When a Ga atom (bonded to 4 O; 3.85 Å from the defect) at an O vacancy (charge 0; the missing O was bonded to 2 In and 1 Zn; nearest metals In at 1.7 Å, In at 2.2 Å, Zn at 2.4 Å, In at 3.0 Å and In at 3.1 Å) in amorphous In-Ga-Zn-O (In:Ga:Zn = 2:1:3) is calculated with HSE06 on r2SCAN geometries (remark: such values missed their lab check; a learned potential made the glass), the quadrupole interaction constant C_Q of the ⁷¹Ga nucleus is 12.1 MHz.
We ran r²SCAN on a Ga atom (bonded to 5 O; 2.46 Å from the defect) at interstitial H (charge -1; as a hydroxyl; nearest metals Zn at 2.2 Å, Zn at 2.4 Å, Ga at 2.5 Å, Ga at 3.0 Å and Ga at 3.0 Å) in amorphous GaZnO_x (Ga/Zn = 1/1) (remark: such values missed their lab check; a learned potential made the glass; metals trap two of the electrons; includes a lasting rearrangement of the glass) and found that its quadrupole interaction constant C_Q of the ⁷¹Ga nucleus is 24.0 MHz and its electric field gradient asymmetry parameter is 0.59.
We ran r²SCAN on a Ga atom (bonded to 4 O; 3.04 Å from the defect) at an O vacancy (charge 0; the missing O was bonded to 1 In and 2 Ga; nearest metals Ga at 1.6 Å, Ga at 2.1 Å, In at 2.2 Å, Ga at 3.0 Å and Ga at 3.3 Å) in amorphous InGaO_x (In/Ga = 1/5) (remark: such values missed their lab check; a learned potential made the glass) and found that its quadrupole interaction constant C_Q of the ⁷¹Ga nucleus is -15.8 MHz and its electric field gradient asymmetry parameter is 0.85.
When a Ga atom (bonded to 4 O at 1.82 to 1.89 Å) in amorphous GaZnO_x (Ga/Zn = 5/1) (defect-free, quenched sample 8) is calculated with LAK on r2SCAN geometries (remark: such values missed their lab check; a learned potential made the glass), the quadrupole interaction constant C_Q of the ⁷¹Ga nucleus is 14.0 MHz.
We ran LAK on r2SCAN geometries on a Ga atom (bonded to 4 O at 1.84 to 1.88 Å) (the higher in coupling of 2 such) in amorphous InGaO_x (In/Ga = 1/2) (defect-free, quenched sample 8) (remark: such values missed their lab check; a learned potential made the glass) and found that its quadrupole interaction constant C_Q of the ⁷¹Ga nucleus is 7.3 MHz.
We ran LAK on r2SCAN geometries on a Ga atom (bonded to 4 O; 3.60 Å from the defect) at an O vacancy with one H 2.3 Å away (charge -1; as H on metal; the missing O was bonded to 1 Ga and 3 Zn; the metals nearest to the vacant site are Ga at 1.5 Å, Zn at 1.7 Å, Zn at 1.7 Å, Zn at 2.6 Å and In at 3.4 Å) in amorphous In-Ga-Zn-O (In:Ga:Zn = 1:3:6) (remark: such values missed their lab check; a learned potential made the glass; metals trap two of the electrons, and in HSE06 such forms are almost never as stable as charge +1) and found that its quadrupole interaction constant C_Q of the ⁷¹Ga nucleus is -11.8 MHz.
We ran r²SCAN on a Ga atom (bonded to 4 O; to 5 O without the defect; 2.51 Å from the defect) at an O vacancy (charge 0; the missing O was bonded to 3 Ga; nearest metals Ga at 1.4 Å, Ga at 1.7 Å, Ga at 2.5 Å, Ga at 3.3 Å and Ga at 3.4 Å) in Ga₂O₃ (amorphous) (remark: such values missed their lab check; a learned potential made the glass) and found that its quadrupole interaction constant C_Q of the ⁷¹Ga nucleus is 14.6 MHz and its electric field gradient asymmetry parameter is 0.69.
When a Ga atom (bonded to 3 O and 1 H; to 4 O without the defect; 1.80 Å from the defect) at an O vacancy holding one H (charge +1; as H on metal; the missing O was bonded to 2 Ga and 1 Zn; nearest metals Ga at 1.9 Å, Ga at 1.9 Å, Zn at 2.3 Å, Zn at 3.6 Å and Zn at 3.7 Å) in amorphous In-Ga-Zn-O (In:Ga:Zn = 1:4:1) is calculated with LAK on r2SCAN geometries (remark: such values missed their lab check; a learned potential made the glass), the quadrupole interaction constant C_Q of the ⁷¹Ga nucleus is -27.4 MHz.
When a Ga atom (bonded to 4 O at 1.80 to 1.86 Å) in amorphous In-Ga-Zn oxide (In:Ga:Zn = 1:2:1) (defect-free, quenched sample 8) is calculated with r2SCAN with semicore states (remark: such values missed their lab check; a learned potential made the glass), the quadrupole interaction constant C_Q of the ⁷¹Ga nucleus is -15.5 MHz.
We ran r²SCAN on a Ga atom (bonded to 4 O; 3.06 Å from the defect) at interstitial H (charge -1; as H on metal; nearest metals Ga at 1.7 Å, Ga at 1.8 Å, Zn at 2.7 Å, Zn at 3.0 Å and Ga at 3.1 Å) in amorphous GaZnO_x (Ga/Zn = 2/1) (remark: such values missed their lab check; a learned potential made the glass; usually not the lowest form at this charge) and found that its quadrupole interaction constant C_Q of the ⁷¹Ga nucleus is 6.7 MHz and its electric field gradient asymmetry parameter is 0.53.
When a Ga atom (bonded to 5 O at 1.85 to 2.29 Å) in amorphous InGaO_x (In/Ga = 2/1) (defect-free, quenched sample 4) is calculated with r2SCAN with semicore states (remark: such values missed their lab check; a learned potential made the glass), the quadrupole interaction constant C_Q of the ⁷¹Ga nucleus is 21.4 MHz.
We ran HSE06 on r2SCAN geometries on a Ga atom (bonded to 5 O; to 4 O without the defect; 2.98 Å from the defect) at interstitial H (charge -1; as a hydroxyl; nearest metals Ga at 2.4 Å, In at 2.7 Å, Ga at 2.8 Å, Ga at 3.0 Å and Ga at 3.0 Å) in amorphous In-Ga-Zn-O (In:Ga:Zn = 3:2:1) (remark: such values missed their lab check; a learned potential made the glass; metals trap two of the electrons, and in HSE06 such forms are almost never as stable as charge +1) and found that its quadrupole interaction constant C_Q of the ⁷¹Ga nucleus is 12.4 MHz.
We ran r²SCAN on a Ga atom (bonded to 4 O; 2.61 Å from the defect) at an O vacancy (charge +2; the missing O was bonded to 1 Ga and 3 Zn; nearest metals Zn at 2.0 Å, Zn at 2.4 Å, Zn at 2.6 Å, Ga at 2.6 Å and Zn at 3.0 Å) in amorphous Ga-Zn oxide (Ga:Zn = 1:5) (remark: such values missed their lab check; a learned potential made the glass) and found that its quadrupole interaction constant C_Q of the ⁷¹Ga nucleus is 25.4 MHz and its electric field gradient asymmetry parameter is 0.22.
We ran r²SCAN on a Ga atom (neighbours O at 1.84, 1.88 and 1.90 Å; H at 1.54 Å; nearest metal In at 3.02 Å; 1.54 Å from the defect) at an O vacancy with one H 3.7 Å away (charge -1; as H on metal; the missing O was bonded to 1 In and 2 Ga; the metals nearest to the vacant site are In at 1.5 Å, In at 2.0 Å, In at 2.4 Å, In at 3.3 Å and Ga at 3.3 Å) in amorphous InGaO_x (In/Ga = 1/1) (remark: such values missed their lab check; a learned potential made the glass; it may ionize in a larger cell; metals trap two of the electrons, and in HSE06 such forms are almost never as stable as charge +1) and found that its quadrupole interaction constant C_Q of the ⁷¹Ga nucleus is -31.8 MHz and its electric field gradient asymmetry parameter is 0.09.
We ran r2SCAN with semicore states on a Ga atom (bonded to 5 O at 1.87 to 2.07 Å) in amorphous In-Ga-Zn oxide (In:Ga:Zn = 4:1:1) (defect-free, quenched sample 6) (remark: such values missed their lab check; a learned potential made the glass) and found that its quadrupole interaction constant C_Q of the ⁷¹Ga nucleus is -19.2 MHz.
When a Ga atom (bonded to 5 O at 1.83 to 2.16 Å) in amorphous In-Ga-Zn-O (In:Ga:Zn = 2:1:2) (defect-free, quenched sample 7) is calculated with r2SCAN with semicore states (remark: such values missed their lab check; a learned potential made the glass), the quadrupole interaction constant C_Q of the ⁷¹Ga nucleus is 22.5 MHz.
When a Ga atom (bonded to 4 O; 3.39 Å from the defect) at an O vacancy with one H 3.7 Å away (charge -1; as H on metal; the missing O was bonded to 2 In and 1 Ga; the metals nearest to the vacant site are In at 2.0 Å, In at 2.0 Å, In at 3.4 Å, In at 3.4 Å and In at 3.5 Å) in amorphous In-Ga oxide (In:Ga = 3:1) is calculated with HSE06 on r2SCAN geometries (remark: such values missed their lab check; a learned potential made the glass; metals trap two of the electrons, and in HSE06 such forms are almost never as stable as charge +1; the sign means little, as η is near 1), the quadrupole interaction constant C_Q of the ⁷¹Ga nucleus is -10.0 MHz.
When a Ga atom (bonded to 4 O; 2.34 Å from the defect) at interstitial H (charge -1; as H on metal; nearest metals In at 1.8 Å, Zn at 1.9 Å, Ga at 2.3 Å, In at 2.6 Å and In at 3.5 Å) in amorphous In-Ga-Zn-O (In:Ga:Zn = 2:3:1) is calculated with LAK on r2SCAN geometries (remark: such values missed their lab check; a learned potential made the glass; usually not the lowest form at this charge; includes a lasting rearrangement of the glass), the quadrupole interaction constant C_Q of the ⁷¹Ga nucleus is 19.5 MHz.
When a Ga atom (bonded to 4 O; 2.71 Å from the defect) at an O vacancy holding two H (charge +2; as one H on metal and a hydroxyl; the missing O was bonded to 2 In and 2 Zn; nearest metals Zn at 1.9 Å, In at 2.2 Å, In at 2.5 Å, Zn at 2.6 Å and Ga at 3.3 Å) in amorphous In-Ga-Zn oxide (In:Ga:Zn = 1:1:2) is calculated with LAK on r2SCAN geometries (remark: such values missed their lab check; a learned potential made the glass; the sign means little, as η is near 1), the quadrupole interaction constant C_Q of the ⁷¹Ga nucleus is 14.5 MHz.
We ran r2SCAN with semicore states on a Ga atom (bonded to 5 O at 1.84 to 2.12 Å) in amorphous GaZnO_x (Ga/Zn = 1/2) (defect-free, quenched sample 4) (remark: such values missed their lab check; a learned potential made the glass) and found that its quadrupole interaction constant C_Q of the ⁷¹Ga nucleus is -11.9 MHz.
We ran r²SCAN on a Ga atom (neighbours O at 1.91, 1.96, 1.97, 1.98 and 2.18 Å; H at 1.76 Å; nearest metal Zn at 2.91 Å; 1.76 Å from the defect) at interstitial H (charge -1; as H on metal; nearest metals Ga at 1.8 Å, In at 1.9 Å, Zn at 3.0 Å, In at 3.4 Å and In at 3.4 Å) in amorphous In-Ga-Zn-O (In:Ga:Zn = 3:1:1) (remark: such values missed their lab check; a learned potential made the glass; usually not the lowest form at this charge) and found that its quadrupole interaction constant C_Q of the ⁷¹Ga nucleus is 12.5 MHz and its electric field gradient asymmetry parameter is 0.39.